DFT results

the reaction CH3CH(CH3)NC(CH3)(O)NCH(CH3)CH3* → iPr-amd* + O* on Co(0001), iPr-amd: N,N'-diisopropylacetamidinate; rev-vdW-DF2; breaking C-O bond distance at the TS: 1.68 angstrom; absolute value of the transition-state imaginary frequency, frozen slab: 381 1/cm; net charge on the adsorbate at the saddle point (Bader partitioning): -1.24 e; ZPVE correction to the forward barrier height: -0.03 eV
Ir in Fm-3m, No. 225, vacant Ir site at the coherent twin boundary lying on the (111) plane; RPBE on r2SCAN geometries (remark: not checked against measurements); ΔE_seg (site adjacent to the fault plane, nearest position, negative = segregation favored): -0.224 eV
dissociation of adsorbed SiI3OCH(CH3)2 into adsorbed SiI2OCH(CH3)2 and adsorbed I on the Si-terminated (021) surface of C49-TiSi2 (indexed with a < c < b); optB88-vdW//rev-vdW-DF2 (remark: not checked against measurements); reaction energy at infinite separation of the adsorbed species: -1.41 eV
a-Ga-Zn-O (cation ratio Ga:Zn = 5:1), H atom (neighbours Ga at 1.58 Å (which has 3 O), Ga at 1.77 Å (4 O); nearest O at 2.30 and 2.46 Å) at an O vacancy holding two H (charge +1; as unbonded H and H on metal; the missing O was bonded to 3 Ga; nearest metals Ga at 1.7 Å, Ga at 2.1 Å, Ga at 2.5 Å, Ga at 3.0 Å and Ga at 3.4 Å); LAK on r2SCAN geometries (remark: a learned potential made the glass; this form is never the stable one in HSE06); Ns↑ − Ns↓ in the atom's PAW sphere: 0.001 electrons
In-Ga-Zn oxide (amorphous, 1:3:6 metal atomic ratio), Ga atom (with a share of the trapped electrons; neighbours O at 1.86, 1.91 and 1.95 Å; nearest metal In at 2.60 Å; 2.54 Å from the defect) at an O vacancy holding one H (charge -1; as H on metal; the missing O was bonded to 2 In, 1 Ga and 1 Zn; nearest metals In at 2.0 Å, Zn at 2.0 Å, Ga at 2.5 Å, In at 2.6 Å and Zn at 3.1 Å); LAK on r2SCAN geometries (remark: such values missed their lab check; a learned potential made the glass; the structure isn't a minimum in HSE06; metals trap two of the electrons, and in HSE06 such forms are almost never as stable as charge +1; includes a lasting rearrangement of the glass; the sign means little, as η is near 1); quadrupole interaction constant C_Q of the ⁷¹Ga nucleus: -22.4 MHz; EFG asymmetry parameter η: 0.90
Pca21-phase Hf0.5Zr0.5O2 with tin on 6.25% of its cation sites and charge-uncompensated vacancies on 3.12% of its O sites, stress-free, one quasi-random Hf15Zr15Sn2O62 cell, single domain, axis 1 the long one and 3 along the polarization as counted from fluorite; LDA (remark: not checked against measurements); elastic constant C11: 367 GPa; elastic constant C22: 352 GPa; elastic constant C33: 350 GPa; elastic constant C23: 119 GPa; elastic constant C13: 111 GPa; elastic constant C12: 137 GPa
β-Ga2O3 (C2/m) with Ta on 4.17% of the Ga sites (1.6×10²¹ cm⁻³), periodic array of neutral dopants, site beside 6 O, at the undoped r2SCAN lattice, site symmetry m; r²SCAN (remark: not checked against measurements); interatomic distance from Ta averaged over its first nearest neighbors (1NN): 2.050 angstrom; length of the shortest bond to tantalum: 1.964 angstrom; maximum nearest-neighbour distance of Ta: 2.142 angstrom; displacement of the Ta atom from its ideal lattice site: 0.05 angstrom; magnetic moment per dopant atom: 1 μB; ⟨dNN⟩ of the replaced atom in the pure host: 1.998 angstrom
polar orthorhombic (Pca21) Hf0.5Zr0.5O2 with Gd on 12.5% of the cation sites and Nb on 12.5% of the cation sites, stress-free, one quasi-random Hf12Zr12Gd4Nb4O64 cell, single domain, axis 1 the long one and 3 along the polarization as counted from fluorite; r²SCAN (remark: not checked against measurements; uncertain, as one strain is very soft); piezoelectric coefficient d33: -3.0 pm/V; piezoelectric coefficient d31: -9.4 pm/V; piezoelectric coefficient d32: -2.8 pm/V; piezoelectric coefficient d15: -6.1 pm/V; piezoelectric coefficient d24: 10.1 pm/V